DFT results

r2SCAN+rVV10 predicts that the reaction La-O + NH3 → La-NH2 + H-O of one molecule with one La-O bond in amorphous LaAlO3 (at one 2.45 Å bond picked as typical, with the attacked La bonded to 6 O, and the leaving O to 1 Al and 3 La at angles of 99°, 112° and 121° to the bond, with the molecule beside it, before it reacts) (remark: a learned potential made the glass; other bonds change too) has a separation between the La under attack and the departing O of 2.52 Å, an internuclear distance r between the attacked lanthanum and the nitrogen of the attacking molecule of 2.58 Å, a distance between the attacking molecule's nitrogen and the transferring hydrogen of 1.03 Å and an interatomic distance between the departing O and the migrating H of 2.56 Å.